Computed values

Crystal  Space group  System  Theory  Remark  Result
CaLaPTe  R3m, #160  with the lattice vectors of CaLaAsTe  LDA  -  theoretical bandgap energy 0.73 eV
Sc4SnN2S  P-6m2, #187  -  r2SCAN  -  ρph(300 K) in the ab plane 16.95 μΩ·cm; ρph(300 K) along c 226.1 μΩ·cm; EPC constant λ 0.271; conduction-electron mean free path at 300 K 7.883 nm
CuAl2-type Fe2B  -  8 GPa  PBEsol+DMFT  -  maximum long-time d-shell magnetic moment in the paramagnetic phase 0.943 μB; maximum instantaneous local moment of a d shell 1.968 μB; quasiparticle mass renormalization 2.243
CuCo2Al3  P4/mmm, #123  -  PET-OMat-S (machine-learned potential)  -  C44 119.6 GPa; Poisson's ratio (Voigt–Reuss–Hill average) 0.271; longitudinal wave speed cL in a polycrystal 6.562 km s⁻¹; polycrystalline transverse sound velocity 3.680 km s⁻¹; Debye temperature (elastic) 530.2 K
Y3Zn2CdIn6  C2/m, #12  uniaxial ε_[010] = +2%, ε⊥ = 0  r2SCAN+D3(BJ)-ATM  -  density of electronic states g(E) within roughly 0.4 eV on either side of the Fermi level 0.337 states/eV per atom; E_strained − E_unstrained 3.424 meV atom⁻¹; σ (uniaxial, tension positive) 2.378 GPa
MoSi2  Cmcm, #63  -  PBEsol  -  lowest Γ-point phonon frequency excluding acoustic modes (imaginary reported as negative) 151.1 cm-1
Zr3TiO8  P-43m, #215  -  rigid-ion Morse (force field)  -  lowest Γ-point phonon frequency excluding acoustic modes (imaginary reported as negative) 32.24 cm-1
CdBiO2Cl  P21/m, #11  -  r2SCAN+D4  -  lowest Γ-point phonon frequency excluding acoustic modes (imaginary reported as negative) 70.45 cm-1; ⟨ε∞⟩ 4.428; n∞ (orientational average) 2.104
Ta3Mo3Al2C4  P3m1, #156  -  PET-MAD-S 1.6 (machine-learned potential)  -  Voigt–Reuss–Hill shear modulus 96.67 GPa; aggregate Young's modulus Y (VRH) 246.0 GPa; C11 272.8 GPa; C12 95.59 GPa; C13 151.5 GPa; C33 297.4 GPa
Sc3N2  P-3m1, #164  +1% (0001) biaxial strain  r2SCAN  -  unit-cell edge length a 3.243 Å; c-axis length 7.892 Å; crystallographic density Dx 3.763 g/cm^3; mean nearest-neighbour distance 2.209 Å; shortest Sc–neighbor distance in the first coordination shell 2.186 Å; longest Sc–X distance (X = first-shell neighbor) 2.302 Å
Ga2Al2BAs5  R3m  -  HSE06  -  volume 21.1 A^3/atom
HfZr3Zn2  P4mm, #99  -  PET-OMat-S (machine-learned potential)  without LO-TO splitting  maximum zone-center phonon frequency (no LO-TO splitting) 187 cm-1
In3Te4  R-3m, #166  uniaxial ε_[1-100] = +1.5%, ε⊥ = 0  r2SCAN+D3(BJ)  -  mean nearest-neighbour distance 2.937 Å; shortest In–neighbor distance in the first coordination shell 2.870 Å; longest In–X distance (X = first-shell neighbor) 3.269 Å
La3P2S  Immm, #71  -  WC  -  density of electronic states g(E) within roughly 0.2 eV on either side of the Fermi level 0.289 states/eV per atom
Sn4C3Ge  I-42m, #121  -  vdW-DF-cx  -  volume 19.3 A^3/atom
In3N2As  P3m1, #156  -  AM05  -  volume 19.6 A^3/atom
Co2NiCu3Sn6  R-3, #148  12 GPa  PBEsol  -  density of electronic states g(E) within roughly 0.4 eV on either side of the Fermi level 0.495 states/eV per atom
CuPt  R-3m, #166  -  r2SCAN  -  lowest Γ-point phonon frequency excluding acoustic modes (imaginary reported as negative) 48.98 cm-1
Lu2RuP  Amm2, #38  -  r2SCAN  -  theoretical bandgap energy 0.00 eV
delafossite CuGaO2  R-3m, #166  uniaxially strained by +0.8% along [0001]  LDA  -  static relative permittivity 10.4
InGeSbS  P3m1, #156  -  PBEsol on HSE06 bands + SOC  -  directionally averaged electron mobility at 300 K 1631 cm²/Vs; μn (⊥ c, T = 300 K) 1349 cm²/Vs; electron mobility along the c axis at 300 K 2193 cm²/Vs; hole mobility at 300 K averaged over x, y and z 358.9 cm²/Vs; mobility of holes parallel to the basal plane at T = 300 K 178.6 cm²/Vs; hole mobility parallel to c at T = 300 K 719.4 cm²/Vs
VTiSiGe3  C2, #5  -  PBEsol  -  density of electronic states g(E) within roughly 0.2 eV on either side of the Fermi level 0.400 states/eV per atom; Voigt–Reuss–Hill shear modulus 105.7 GPa; aggregate Young's modulus Y (VRH) 254.7 GPa; orientationally averaged unscreened plasma frequency 3.718 eV; orientation-averaged ρλ product 19.17 10⁻¹⁶ Ω m²; Poisson's ratio (Voigt–Reuss–Hill average) 0.205
SnSi3  Pmmn  -2.25% biaxial strain in the (010) plane, other dimensions held  GFN1-xTB (tight binding)  without LO-TO splitting  maximum zone-center phonon frequency (no LO-TO splitting) 527 cm-1
CsRb3TeHI  Imm2, #44  under +1.5% shear between [100] and [010]  HSE06  -  theoretical lowest direct bandgap 2.848 eV